- antifluorite Na2S (Fm-3m), +1% biaxial strain in the (001) plane: DFT (PBE) density 1.811 g/cm³, mean distance to the nearest neighbour 2.854 Å, shortest distance from Na to its first shell of neighbours 2.854 Å, longest distance from Na to its first shell of neighbours 2.854 Å, strain normal to the (001) plane -0.571 %; vs experimental value: unstrained Na2S (cubic, Fm-3m): density 1.856 g/cm³ (287 K)
- γ-Co2SiO4, ε_biax = -1.5% in the (001) plane: DFT (PBE) density 5.208 g/cm³, mean distance to the nearest neighbour 1.775 Å, shortest distance from Si to its first shell of neighbours 1.655 Å, longest distance from Si to its first shell of neighbours 1.655 Å; vs experimental value: unstrained Co2SiO4 (spinel, Fd-3m): density 5.174 g/cm³ (from X-ray cell)
- VZr3N (Cmcm): DFT (PBE) density 6.495 g/cm³, mean distance to the nearest neighbour 2.395 Å, lattice constant a 3.303 Å, lattice constant b 11.87 Å, lattice constant c 8.834 Å, mean distance from the V site to its 8 nearest neighbours 2.889 Å
- ordered AlIn0.5Ga0.5O3 (P-6m2): DFT (PBE) density 4.962 g/cm³, mean distance to the nearest neighbour 1.992 Å, lattice constant a 3.276 Å, lattice constant c 12.04 Å, mean distance from the Al site to its 6 nearest neighbours 2.087 Å